Calculated properties

Q: What does RPBE ΔSCF on r2SCAN+rVV10 geometries give for a surface W atom (bonded to 10 W, and to 2 C of the adsorbate; 0.1 Å above the adsorbate-free surface's top heavy atom; one of 2 alike) beside intact adsorbed Pt(MeCp)Me3 on uncovered (110) face of tungsten (coverage 0.88 per nm²) (remark: its lab check passed, but had no case like this; partly dissociated, with a bond stretched by over 18%; at best metastable, as a reacted form is lower)?
A: The core-level W 4f7/2 binding energy (from the Fermi level, calibrated to one measured line) is 31.17 eV and the core-level W 4f7/2 binding-energy shift (relative to the substrate's own line) is -0.22 eV.